Calculated properties

[HSE06 hybrid DFT] In3PBi2 [P3m1, trigonal] (remark: doubtful: it includes the strain energy of another functional's geometry): formation energy = -0.1 eV/atom
[BEEF-vdW] W3TiRh2 [Fmm2, orthorhombic]: formation energy = 0.0 eV/atom
[optPBE-vdW] Mo2Ru3Ag2Rh [Amm2, orthorhombic]: formation energy = 0.3 eV/atom
[MACE-MPA-0 (machine-learned potential)] Sr2IrCu [R3m, rhombohedral]: formation energy = -0.2 eV/atom
[PET-OMat-S+D3(BJ) (machine-learned potential)] Mg2ZnTe3 [Cmc21, orthorhombic]: formation energy = -0.7 eV/atom
[r2SCAN+SOC] MoWGe4 [Cmmm, orthorhombic]: formation energy = 0.0 eV/atom
[HSE06 hybrid DFT] aluminum(II) oxide [I4/mmm, tetragonal] (remark: doubtful: it includes the strain energy of another functional's geometry): formation energy = -2.5 eV/atom
[r2SCAN meta-GGA] ScBi5Ga2O2 [I4/mmm, tetragonal]: formation energy = -0.3 eV/atom
[r2SCAN+SOC] Hg2Zn3S4Se [R3m, rhombohedral]: formation energy = -0.6 eV/atom
[PET-MAD-S 1.6 (machine-learned potential)] LiZn2GaCd [I-4m2, tetragonal]: formation energy = 0.0 eV/atom
[DFT (PBEsol)] Hg4Be3Se2Te5 [R3m, rhombohedral]: formation energy = -0.2 eV/atom
[DFT-LDA] Sc6Sn2O [Fm-3m]: formation energy = -1.2 eV/atom
[HSE06 hybrid DFT] AgIn2AsS2 [I-4m2, tetragonal]: formation energy = -0.5 eV/atom
[vdW-DF3-opt1] Cs4Sr4AsPBi2 [I4mm, tetragonal]: formation energy = -0.8 eV/atom
[r2SCAN+SOC] Pd6Cu2AgZn3 [P-1] (remark: doubtful: it includes the strain energy of another functional's geometry): formation energy = -0.3 eV/atom
[r2SCAN meta-GGA] Zn6PbS6Se [R3m, rhombohedral]: formation energy = -0.9 eV/atom
[PET-MAD-S 1.6 (machine-learned potential)] Cd3HgSSe3 [Pm, monoclinic]: formation energy = -0.6 eV/atom
[rVV10] BaSrGe4Sb4 [P2/m]: formation energy = -0.3 eV/atom
[AM05] LaLu3S8 [P1, triclinic] (remark: doubtful: it includes the strain energy of another functional's geometry): formation energy = -1.6 eV/atom
[r2SCAN-L] InB3N2As2 [P3m1, trigonal]: formation energy = 0.1 eV/atom
[HSE06 hybrid DFT] palladium monogermanide [R-3m, rhombohedral] (remark: doubtful: it includes the strain energy of another functional's geometry): formation energy = -0.3 eV/atom
[BLYP] manganese(II) metasilicate [R-3, rhombohedral] (remark: doubtful: it includes the strain energy of another functional's geometry): formation energy = -2.2 eV/atom [experiment: MnSiO3 (P-1): formation enthalpy = -315.7 kcal/mol (298 K, crystalline)]
[DFT (PBEsol)] AgZn2AlS3O [Cm, monoclinic]: formation energy = -1.0 eV/atom
[r2SCAN-L] NbMoPt6Zn4 [I4/mmm]: formation energy = -0.5 eV/atom